First-principles data

crystal, space group, functional, remark, result
monoclinic Ag2PO3F, C2/c, r2SCAN shifted to the HSE06 gap, -, refractive index at 589 nm (at 16° from c) 1.80; refractive index at 589 nm (at 11° from a) 1.83; refractive index at 589 nm (along b) 1.83
tetragonal Hf5RuRh4, P4/mmm, r2SCAN, "metallic, and in good metals electrons carry most of the heat", bulk over shear modulus 5.23; longitudinal sound speed 4.23 km/s; transverse sound speed 1.65 km/s; mean sound speed 1.87 km/s; Debye temperature 216 K; minimum lattice thermal conductivity 0.63 W/(m K)
Nb3Fe4B7, Cmcm, r2SCAN, -, formation energy -0.53 eV per atom
CaAg4Au4, I4/mmm, r2SCAN, -, states at Fermi level with spin-orbit coupling 0.32 per eV per atom